Simulation summary

[PBEsol] cubic Ta (#229), S_i at the pure screw dislocation, b = (1/2)⟨111⟩,, Burgers vector 1/2⟨111⟩, line along ⟨111⟩, one defect per 8.5 Å of line: nearest-neighbor distance of S in the bulk = 2.22 Å, Löwdin atomic charge on S (bulk) = 0.30 e
[r2SCAN+rVV10] Zn+Sn co-substituted AlN in the zinc blende structure (cation site fractions: Zn 12.5%, Sn 12.5%), stress-free, one quasi-random Al36Zn6Sn6N48 cell: Al effective coordination number = 4.0, mean bond length of aluminum atoms = 1.895 Å, Sn effective coordination number = 4.0, mean bond length of tin atoms = 2.047 Å, Zn effective coordination number = 3.9, mean bond length of zinc atoms = 2.028 Å
[LAK + Landauer transport] S solute at the (11-24)[1-100] STGB in hcp Ru, interstitial, 3.1 solute atoms per nm² (remark: the same calculation in r2SCAN missed its lab check on pure metals' clean boundaries; may not be converged): excess specific resistance relative to the clean boundary = -0.115 fΩ m², resistance-area product = 0.634 fΩ m², average electron reflection coefficient = 52.8 %, areal Landauer conductance = 0.8335 ×10¹⁵ S/m²
[PBEsol] Pd_6 cluster on the clean distorted cubic TaN(100) surface, unreacted with the surface (remark: the same calculation in r2SCAN+rVV10 missed its lab check; rests on an intact structure that is metastable against reacting with the surface; a soft, vacancy-free slab, unlike the real crystal): flat-lying to heaped or upright conversion energy = 0.40 eV
[HSE06] α-Al2O3 (R-3c), Pt migration by the interstitial mechanism, path: the lowest for long-range travel, charge +2 (remark: a change of spin could lower the barrier; a rival form or path lies close; the supercell may bias an open shell's anisotropy; not checked against measurements): dE_m/dε for in-plane biaxial strain, (001) plane (ε > 0 in tension) = 62 meV/%, minimum strain derivative of the migration barrier over orientations, uniaxial stress along [100] (tensile strain positive) = -17 meV/%, (∂E_m/∂ε)_max over orientations, uniaxial stress along [100], tension positive = 74 meV/%
[HSE06 on r2SCAN geometries] amorphous Ga-Zn oxide (Ga:Zn = 2:1), Ga atom (bonded to 4 O; 3.60 Å from the defect) at an O vacancy holding one H (charge -1; as H on metal; the missing O was bonded to 3 Ga; nearest metals Ga at 1.5 Å, Ga at 1.7 Å, Ga at 2.1 Å, Zn at 3.6 Å and Ga at 3.6 Å) (remark: such values missed their lab check; a learned potential made the glass; metals trap two of the electrons): ⁷¹Ga NMR quadrupolar coupling parameter C_Q = -12.2 MHz
[BEEF-vdW on rescaled rev-vdW-DF2 geometries] H diffusion into the Si-terminated ZrSi2(021) surface, axes c < a < b, the most weakly bound atom of an adsorbed layer of 9.8 H atoms/nm² (6 per cell), with the others left on the surface, from its most stable site up to 2.58 Å deep to that 2.58 to 5.16 Å deep (remark: not checked against measurements): overall classical barrier height (ZPE excluded) = 0.35 eV
[HSE06] O on N's site with added H near the interface of Al2O3 on GaN(0001), 6.2 Å into the GaN from interface 2, the N face, (000-1), of GaN against Al2O3 (remark: one site in one model; the passivant doesn't stay bonded at the defect): total spin magnetisation in charge state +2 = 0.00 μ_B
[LAK ΔSCF on r2SCAN geometries] orthorhombic Hf0.5Zr0.5O2 sandwiched between two TiN(111) electrodes with 5.6 extra O/nm², O atom (bonded to 2 Ti at 2.22 to 2.26 Å, 2 Hf at 2.26 Å and 1 La at 2.44 Å; bonded to the added La; 1.6 Å into the orthorhombic Hf0.5Zr0.5O2 from the electrode's outer plane that the polarization points towards) at La on Ti's site (0.3 Å outside the electrode's outer plane that the polarization points towards) in a stack (remark: atoms' shifts narrowly missed their lab check; one small model of the interface; the oxide has a head-to-head domain wall; the oxide's binding energies are probably too high): O 1s CEBE (zero at E_F, scale calibrated to one measured line) = 531.02 eV
[TASK on r2SCAN+rVV10 geometries] a shorted capacitor of polar (Pca21) Hf0.5Zr0.5O2 (001) between Si-ended CoSi2(001) electrodes, 8 cation planes thick, ordered alloy, fluorite-type CoSi2 strained to fit the film, abrupt single-domain model, polarization counted from cubic fluorite, with 1/2 F added for each outermost cation at its top interface, polarized away from the top interface (remark: not checked against measurements; the electrode is strained by up to 5.1%; an electrode reconstructed): change in electron barrier height at the top interface relative to the stoichiometric interface = 0.06 eV
[r2SCAN with HSE06 band edges] cubic Dy2O3 (#206), point defect Al_i, in the growth that favours it most, with chemical potentials relative to the elements of -0.28 eV for Al (remark: a lower state may be missing; an unsure finite-size correction; the guest's 4f shell is frozen; not checked against measurements): formation energy with the Fermi level at midgap = -0.70 eV
[HSE06] O vacancy near the o-HfO2(100)/a-SiO2 interface, 2.1 Å into the amorphous SiO2 from interface 2, at a site bonded to 2 Si (remark: one site in one model; a metastable level; not converged with the cell's size; this method missed its lab check): trap level E_t(+2/+1) referenced to E_V of orthorhombic HfO2 = 2.43 eV, ε(+2/+1) below the CBM of orthorhombic HfO2 = 3.60 eV, thermodynamic charge-state transition energy (+2/+1) measured from the valence band top of amorphous SiO2 = 2.89 eV, E_c − E(+2/+1), amorphous SiO2 = 4.59 eV
[r2SCAN ΔSCF on r2SCAN+rVV10 geometries] Si0.5Ge0.5(100)-(2×1), with one Cl on each dimer atom, O atom (bonded to Ru; one of 2 alike) of intact adsorbed RuO4, coverage 0.82 per nm² (remark: not checked against measurements; one random arrangement of the alloy; at best metastable, as a reacted form is lower; a bond of the surface opens): initial-state component of the O 1s binding energy shift with respect to O bound to Ru in gaseous RuO4 = -0.13 eV
[ωB97X-D3(BJ)] gas-phase transition state en route from RuOF4 and H2S to the addition product Ru(OH)(SH)F4, triplet path (remark: spin-contaminated): length of the H-S bond being cleaved = 1.53 Å, bond order (Mayer) of the H–S bond undergoing cleavage = 0.60, forming Ru–S bond length = 2.48 Å, BO_Mayer(Ru–S) of the forming bond = 0.71, forming H–O bond length = 1.29 Å, BO_Mayer(H–O) of the forming bond = 0.33
[BEEF-vdW on rev-vdW-DF2 geometries] bare AlN(10-10), ordered monolayer of the alcohol C12H26O (R-OH → RO* + H*, R = dodecyl, H* on a surface anion) (remark: this kind of calculation missed its lab check): surface coverage that minimizes the energy per molecule (out of 2.59, 3.24 and 4.32) = 3.24 molecules/nm²
[DD-r2SCAN + one-dimensional multiphonon theory with HSE06 coupling] monoclinic InGaZnO4 (#10), (F_i–F_O) defect complex, with its cations ordered, on the O site with 2 Ga + 2 Zn neighbours at a mean 1.99 Å, net spin 2 μB at charge +2 and 1 μB at charge +1, in a metastable form at charge +1 (remark: from an extrapolated curve; such values missed their lab check badly, and real capture can be far faster): direct multiphonon hole capture cross-section at 300 K, charge state +1 = 8e-19 cm²
[r2SCAN] amorphous indium gallium zinc oxide with an atomic ratio of In:Ga:Zn = 10:1:1, interstitial H (charge -1) (remark: not checked against measurements; a learned potential made the glass; without the cell's charged background, about 0.2 eV higher per unit of positive charge; with the core hole its sign may differ; some sites aren't minima in HSE06; some sites include a lasting rearrangement of the glass; most sites probably have a lower form): defect-induced change in the average initial-state 1s binding energy of the same oxygen atoms within 4 Å of the defect (mean across 28 sites) = -0.09 eV, initial-state chemical shift of the O 1s binding energy (average for neighbouring O atoms up to 4 Å from the defect, relative to their own defect-free values, lower end of the range over 28 sites) = -0.26 eV, initial-state O 1s core-electron binding energy shift (ΔCEBE) from the same atoms in the defect-free host, averaged over O within 4 Å of the defect, maximum of 28 sites sampled = 0.09 eV
[r2SCAN+rVV10] clean Ir(111) surface, C atom (in CO; bonded to O, and to Ir of the surface) of the adsorbed product of the step Ni(CO)4 → Ni(CO)3* + CO*, coverage 0.98 per nm² (remark: the product may have lower forms): C-O bond distance = 1.15 Å, r(C_ads–Ir_surf) = 1.84 Å, Δz above the uppermost heavy atom of the adsorbate-free surface = 2.0 Å
[G0W0 from r2SCAN + r2SCAN+rVV10 relaxation energies] 2H-MoTe2 (P63/mmc), I on Te's site (remark: not converged with the cell's size; not checked against measurements): E(+/0) - E_VBM = 0.90 eV
[PBEsol] Ti36Si54O10 in amorphous form, melt-quenched (remark: not fully relaxed; a learned potential made the glass): O-to-closest-O separation (typ.) = 2.57 Å, typical distance from O to its nearest Ti neighbor = 1.95 Å, typical distance from O to its nearest Si neighbor = 2.96 Å, Ti-to-closest-Ti separation (typ.) = 2.94 Å, typical distance from Ti to its nearest Si neighbor = 2.54 Å, Si-to-closest-Si separation (typ.) = 2.41 Å
[B3LYP-D4/C-PCM] aqueous Sn(OH)3-OSn(OH)3 + H3PO4 reaction (Sn–O cleavage, SnO2 cluster model), 1 further explicit water, etchant at 1 mol/L, a path on which the metal first binds the new group (remark: this method missed its lab check; rough, as its top isn't a saddle; the metal has fewer neighbors than in many solids, so may react far more easily than its film; the metal may hold too few waters; ωB97M-V's barriers on metals are below measured ones; forms with a further bridge, which can be much lower, were left out): free energy rise between the two structures that determine the ωB97M-V barrier (25 °C) = 26.1 kJ/mol
[r2SCAN] aluminum interfacial diffusion at the coincidence-lattice interface of Ru(0001) against N-terminated TiN(111), matched at 16:13 surface cells, rotated by 13.9°, TiN strained by 0.3% and 0.3% (remark: this method missed its lab check; an idealized interface): total activation energy for diffusion along [2-1-10] = 3.14 eV, total activation energy for diffusion along [01-10] = 3.14 eV, change in diffusion activation energy from bulk to boundary (direction of lowest activation energy) = -1.62 eV, Q_gb,min − Q_bulk + E_seg = -2.48 eV
[LAK on r2SCAN geometries] amorphous In-Zn oxide (In:Zn = 1:1), O atom (bonded to 3 In; 3.87 Å from the defect) at an O vacancy holding two H (charge +2; as one H on metal and a hydroxyl; the missing O was bonded to 2 In and 2 Zn; nearest metals Zn at 1.9 Å, In at 2.1 Å, Zn at 2.6 Å, In at 3.0 Å and In at 3.6 Å) (remark: such values missed their lab check; a learned potential made the glass): NQCC C_Q for ¹⁷O = 3.38 MHz
[LAK on r2SCAN geometries] amorphous gallium-zinc oxide (5:1 Ga:Zn), Zn atom (bonded to 5 O at 1.95 to 2.27 Å), defect-free, quenched sample 6 (remark: such values missed their lab check; a learned potential made the glass): zinc-67 quadrupolar coupling C_Q = 32.3 MHz